First-principles data

## RhRuZr4 (space group P4/mmm, No. 123)
PET-OMAD-S (machine-learned potential) results
bulk modulus B_0: 132 GPa

## TiZrN2 (space group P4mm, No. 99), S(N) defect (site 3 of 6), 1 out of 24
DFT (PBEsol) results
average DOS within approximately ±0.4 eV of the Fermi level: 0.412 states/eV per atom

## La5IrGa2 (space group Pbam)
HSE12s results
calculated electronic band gap: 0.0 eV

## InPt7 (space group Fm-3m, No. 225)
vdW-DF-cx results
average DOS within approximately ±0.4 eV of the Fermi level: 1.038 states/eV per atom

## VSiSb (space group P4/nmm), Mo substituting for V, 1 in 8
HSE06 hybrid DFT results
substitution energy: 0.4 eV

## Ag2RuBr6 (space group R-3)
rVV10 results
elastic stiffness c44: 9.28 GPa
maximum local spin moment: 1.091 μB
VRH Poisson's ratio: 0.329

## PbPd3Mg2 (space group C2/m, No. 12)
DFT (PBEsol) results
average DOS within approximately ±0.4 eV of the Fermi level: 0.376 states/eV per atom
Voigt–Reuss–Hill shear modulus: 30.29 GPa
Hill-averaged Young's modulus: 83.23 GPa
VRH Poisson's ratio: 0.374
aggregate compressional wave velocity V_P: 3.983 km s⁻¹
S-wave velocity of the polycrystalline material: 1.788 km s⁻¹

## Al2ZnPdSc4 (space group R-3m, No. 166), neutral Sc(Zn) defect, 32-atom supercell, referenced to the pure elements
HSE06 hybrid DFT results
remark: doubtful: it includes the strain energy of another functional's geometry
formation enthalpy: 1.3 eV

## La3Zn2Ga (space group Cmmm), neutral La vacancy (next to 4 Ga and 4 Zn), 24-atom cell
DFT (PBEsol) results
average DOS within approximately ±0.4 eV of the Fermi level: 1.028 states/eV per atom

## GeSi8C (space group R3m), Ga substituting for Si (site 1 of 8), 1 in 32
r2SCAN meta-GGA results
average DOS within approximately ±0.4 eV of the Fermi level: 0.085 states/eV per atom

## ScKSe2 (space group P-3m1, No. 164)
MS1 results
average volume per atom: 27 Å³ per atom

## CuIrSc2 (space group P4/mmm, No. 123), neutral V(Sc) defect, cell size N_atoms = 32
r2SCAN meta-GGA results
average DOS within approximately ±0.4 eV of the Fermi level: 0.539 states/eV per atom

## (110) tetragonal cerium dicarbide surface (space group I4/mmm, No. 139), 7.9 Å slab
r2SCAN+D4 results
work function φ: 2.6 eV
measured: CeC2 (I4/mmm): work function = 2.49 eV

## TiHfAsP (space group P-3m1, No. 164)
DFT (PBEsol) results
elastic stiffness c33: 246.2 GPa
elastic stiffness c44: 138.3 GPa
VRH Poisson's ratio: 0.250
aggregate compressional wave velocity V_P: 5.630 km s⁻¹
S-wave velocity of the polycrystalline material: 3.252 km s⁻¹
Debye temperature (elastic): 417.8 K

## Au2Pt (space group I4/mmm, No. 139)
HISS results
average DOS within approximately ±0.4 eV of the Fermi level: 0.304 states/eV per atom

## (11-20) NiBaGe2 surface (space group R-3m, No. 166), 6.1 Å slab
HSE06 hybrid DFT results
remark: doubtful: it includes the strain energy of another functional's geometry
specific surface energy: 0.7 J/m^2

## Y3N2 (space group R-3m, No. 166), neutral V(Y) defect (3-fold site), supercell size: 35 atoms, chemical potential limit: N-rich
PET-OMat-S (machine-learned potential) results
formation enthalpy: -0.1 eV

## (0001) NiPt3Co2 surface (space group P-3m1, No. 164), 12.9 Å slab
r2SCAN+rVV10 results
average DOS within approximately ±0.2 eV of the Fermi level: 0.889 states/eV per atom
maximum local spin moment: 2.137 μB

## FrSeO2F (space group P21/m, No. 11)
HSE06 hybrid DFT results
calculated electronic band gap: 5.4 eV

## NiCa2N2 (space group I4/mmm, No. 139), O(N) defect, 1 out of 12
r2SCAN+rVV10 results
total spin moment m_s of the cell: 1 μB
maximum local spin moment: 1.120 μB

## chalcopyrite cadmium tin arsenide, Ga(Cd) defect, 1 out of 8
r2SCAN meta-GGA results
mean distance between the dopant and its 4 nearest neighbours: 2.515 angstrom

## (010) Zn2Ca3As4 surface (space group C2/m, No. 12), 4.1 Å slab
HSE06 hybrid DFT results
calculated electronic band gap: 1.2 eV

## SnTaHfSe6 (space group Cm, No. 8), neutral V(Se) defect (next to 2 Hf and 1 Ta), 27-atom supercell, referenced to the pure elements
optB88-vdW results
remark: doubtful: it includes the strain energy of another functional's geometry
formation enthalpy: 2.1 eV

## VNbTaO6 (space group Cm, No. 8)
r2SCAN meta-GGA results
remark: doubtful
harmonic mean of the directional hole effective masses: 5.407 m_e